{"formula": "amorphous SiO2 with 4.1 OH per nm²", "case": "reaction O-H* + SiH(NMe2)3 → O-SiH(NMe2)2* + HNMe2 (SiH(NMe2)3 = tris(dimethylamino)silane) at a full inhibitor layer of (dimethylamino)trimethylsilane (bound by SiMe3(NMe2) + H* → SiC3H9* + C2H7N; 2.8 per nm²), 1.45 nm² cell", "xc": "r2SCAN+rVV10", "remark": "an unconfirmed saddle; one patch of a glass that a learned potential made; the slab has a lower form", "length of the reacting H–N bond in the transition-state structure [Å]": 1.03, "length of the reacting Si–O bond in the transition-state structure [Å]": 2.35, "length of the reacting O–H bond in the transition-state structure [Å]": 1.96, "length of the reacting Si–N bond in the transition-state structure [Å]": 1.88}
{"formula": "a-HfO2 with an OH site density of 6.7 sites/nm²", "case": "reaction O-H* + HfCp(NMe2)3 → O-Hf(C5H5)(NMe2)2* + HNMe2 (HfCp(NMe2)3 = (cyclopentadienyl)tris(dimethylamido)hafnium) at a full inhibitor layer of acetylacetone (enol) (bound by Hacac + OH* → C5H7O2* + H2O; 3.3 per nm²), less one molecule per cell,, surface cell area 1.19 nm²", "xc": "r2SCAN+rVV10", "remark": "a surface atom is drawn up, over an unknown barrier; an unconfirmed saddle; one patch of a glass that a learned potential made", "length of the reacting H–N bond in the transition-state structure [Å]": 1.42, "length of the reacting Hf–O bond in the transition-state structure [Å]": 2.32, "length of the reacting O–H bond in the transition-state structure [Å]": 1.11, "length of the reacting Hf–N bond in the transition-state structure [Å]": 2.26}
{"formula": "bare (100) face of TiN", "case": "reaction RuCp2 → C10H9Ru* + H* (by C-H scission, with the H going to the surface's N; RuCp2 = bis(cyclopentadienyl)ruthenium) at a full inhibitor layer of acetic acid (bound by AcOH → C2H3O2* + ½ H2; 5.6 per nm²), less one molecule per cell,, surface cell area 1.78 nm²", "xc": "r2SCAN+rVV10", "length of the reacting H–N bond in the transition-state structure [Å]": 1.24, "length of the reacting C–H bond in the transition-state structure [Å]": 1.68, "length of the reacting C–Ti bond in the transition-state structure [Å]": 2.27}
{"formula": "a-TiO2 with an OH site density of 4.1 sites/nm²", "case": "reaction [C6H5N]H* + Hf(NMe2)4 → [C6H5N]Hf(NMe2)3* + HNMe2 (Hf(NMe2)4 = tetrakis(dimethylamido)hafnium) at a full inhibitor layer of aniline (bound by aniline + OH* → C6H6N* + H2O; 2.7 per nm²), surface cell area 1.46 nm²", "xc": "r2SCAN+rVV10", "remark": "one patch of a glass that a learned potential made", "shorter of the two H-N distances involved in the reaction at the transition state [Å]": 1.17, "transition-state H-N distance of the reacting pairs, longer of the two [Å]": 1.49, "shorter of the two Hf-N distances involved in the reaction at the transition state [Å]": 2.21, "transition-state Hf-N distance of the reacting pairs, longer of the two [Å]": 2.54}
{"formula": "amorphous Si3N4 with 4.3 NH2 and 4.3 NH per 100 Å² of surface", "case": "reaction N-H* + Hf(NMe2)4 → N-Hf(NMe2)3* + HNMe2 (Hf(NMe2)4 = tetrakis(dimethylamido)hafnium) at a full inhibitor layer of dichlorodimethylsilane (bound by SiMe2Cl2 + H* → SiC2H6Cl* + HCl; 2.6 per nm²), less one molecule per cell,, surface cell area 1.16 nm²", "xc": "r2SCAN+rVV10", "remark": "one patch of a glass that a learned potential made; the slab has a lower form", "shorter of the two H-N distances involved in the reaction at the transition state [Å]": 1.29, "transition-state H-N distance of the reacting pairs, longer of the two [Å]": 1.33, "shorter of the two Hf-N distances involved in the reaction at the transition state [Å]": 2.22, "transition-state Hf-N distance of the reacting pairs, longer of the two [Å]": 2.45}
{"formula": "hydroxylated m-ZrO2(-111) slab carrying 4.5 bridging OH per nm²", "case": "reaction O-H* + Hf(NMe2)4 → O-Hf(NMe2)3* + HNMe2 (Hf(NMe2)4 = tetrakis(dimethylamido)hafnium) at a full inhibitor layer of butylphosphonic acid (bound by BuPO3H2 + OH* → PC4H10O3* + H2O; 4.5 per nm²), less one molecule per cell,, surface cell area 1.33 nm²", "xc": "r2SCAN+rVV10", "remark": "an unconfirmed saddle; the reference layer relaxed to a lower form", "length of the reacting H–N bond in the transition-state structure [Å]": 1.37, "length of the reacting Hf–O bond in the transition-state structure [Å]": 4.15, "length of the reacting O–H bond in the transition-state structure [Å]": 1.20, "length of the reacting Hf–N bond in the transition-state structure [Å]": 2.16}
{"formula": "pristine Mo(110)", "case": "reaction [C6H5N]H* + Mo(NMe2)4 → [C6H5N]Mo(NMe2)3* + HNMe2 (Mo(NMe2)4 = tetrakis(dimethylamido)molybdenum) at a full inhibitor layer of aniline (bound by aniline → C6H6N* + ½ H2; 2.6 per nm²), less one molecule per cell,, surface cell area 1.54 nm²", "xc": "r2SCAN+rVV10", "remark": "an unconfirmed saddle", "shorter of the two H-N distances involved in the reaction at the transition state [Å]": 1.28, "transition-state H-N distance of the reacting pairs, longer of the two [Å]": 1.34, "shorter of the two Mo-N distances involved in the reaction at the transition state [Å]": 2.06, "transition-state Mo-N distance of the reacting pairs, longer of the two [Å]": 3.81}
{"formula": "pristine Ru(0001)", "case": "reaction [C2H2N3]H* + HfCp(NMe2)3 → [C2H2N3]Hf(C5H5)(NMe2)2* + HNMe2 (HfCp(NMe2)3 = (cyclopentadienyl)tris(dimethylamido)hafnium) at a full inhibitor layer of 1,2,4-triazole (bound by triazole → C2H3N3*; 3.8 per nm²), less one molecule per cell,, surface cell area 1.57 nm²", "xc": "r2SCAN+rVV10", "remark": "an unconfirmed saddle", "shorter of the two H-N distances involved in the reaction at the transition state [Å]": 1.32, "transition-state H-N distance of the reacting pairs, longer of the two [Å]": 1.32, "shorter of the two Hf-N distances involved in the reaction at the transition state [Å]": 2.20, "transition-state Hf-N distance of the reacting pairs, longer of the two [Å]": 2.58}